According to r2SCAN+rVV10, the reaction Pb (adatom) + Sb (top layer) → Pb (top layer) + Sb (adatom) (incorporation of an adatom) on adsorbate-free Sb-terminated Si(001) surface with 2×1 periodicity (slab model with a 2.36 nm² lateral cell) (remark: not checked against measurements; includes a rearrangement of the surface) has an energy of incorporation, negative when favorable of 0.91 eV.